DFT results

the aqueous-phase reaction in which peroxyacetic acid oxidizes the Ge-Ge bond of the germanium model cluster GeH2(GeH3)-GeH3 (3 further explicit waters, etchant at 1 mol/L, one-step oxidation) was studied in ωB97M-V/SMD//B3LYP-D4 (remark: this method missed its lab check; probably too high, as this functional overestimates saddles with a long O-O bond), where its electronic energy of the transition state relative to the separated reactants (2 Ge-O bonds form, Ge-Ge breaks, O-O breaks and H transfer) equals 98.6 kJ/mol.